Computed values

ordered W0.5Mo0.5S1.5Se0.5, 2D form, uniaxial strain of +2% in the sheet plane, transverse to the shortest primitive vector by HISS => electron effective mass m* 0.31 m_e
ordered Hf0.5Zr0.5Si2C3 [Cm], (001)-plane biaxial strain: -1% by DFT-PBEsol => electron effective mass m* 0.31 m_e